Calculated properties

Task: estimate the PBE result for a sheet of GeBiSbTe4 (remark: doubtful).
Answer: ionization energy 5.1 eV

Task: estimate the WC result for the (001) surface of W2MoSi6 (C222) (13.3 Å film) (remark: doubtful: it includes the strain energy of another functional's geometry).
Answer: surface energy 2.2 J/m2

Q: What does r2SCAN give for Sc5GaN6 (P-3m1)?
A: The lattice constant a is 3.159 Å and the lattice constant c is 15.33 Å.

Q: What does r2SCAN give for Cs₂O(112̄0) surface (R3̄m) (film thickness 8.5 Å)?
A: The ionization energy is 1.9 eV.

Q: What does PBE+D3(BJ) give for the Bi_{Te} defect in ordered MoS₀.₅SeTe₀.₅ (P3m1) (1-in-4 replacement)?
A: The lattice constant a is 3.302 Å, the lattice constant c is 12.76 Å, the mean distance from the doped site to its 3 nearest neighbours is 2.878 Å and the change in volume per atom is 0.251 %.

Q: What does LDA give for chalcopyrite ZnGeP2 (I-42d)?
A: The elastic constant C44 is 70.01 GPa.

Task: estimate the PBE result for NiPtGeSi(0 1 0) surface (Pmc2₁) (film thickness 17.6 Å) (remark: doubtful: it includes the strain energy of another functional's geometry).
Answer: surface energy 1.8 J/m2

Q: What does PBE give for Al₂EuSi₂(112̄0) surface (P3̄m1) (film thickness 8.4 Å)?
A: The largest spin moment on one atom is 6.610 μB.

Task: estimate the Stillinger-Weber (force field) result for Zn₄Cd₂S₃Se₃ (Cm).
Answer: shear modulus (Hill average) 35.13 GPa, Young's modulus (Hill average) 90.88 GPa, highest zone-centre vibration of the computed cell 441.1 cm⁻¹, Poisson's ratio (Hill average) 0.293, longitudinal speed of sound in a polycrystal 4.925 km/s and transverse speed of sound in a polycrystal 2.663 km/s

Task: estimate the Buckingham (force field) result for TiO₂(0 0 1) surface (Pnma) (film thickness 4.5 Å).
Answer: surface energy 0.7 J/m2
Measurements on TiO2 (rutile, P42/mnm) find a mean surface energy of 2.2 J/m² (anhydrous surface).

Task: estimate the PBE result for the Pb_{Cd} defect in hcp Cd (+2% (0001) epitaxial strain, dopant fraction 1/36).
Answer: substitution energy 0.0 eV

Q: What does PBEsol give for the Cu_{Al} (q = 0) defect in AlCuTi₂ (Pmmm) (supercell size: 32 atoms)?
A: The density of states within about 0.4 eV of the Fermi level is 0.980 states/eV per atom.